Q: What does HSE06 give for Ga$_{2}$Se$_{2}$Te (space group I4$_{1}$md, No. 109)?
A: The calculated energy gap is 2.64 eV.

Task: estimate the SG4 result for In$_{2}$GaAsSb$_{2}$ (space group P3m1, No. 156).
Answer: calculated energy gap 0.00 eV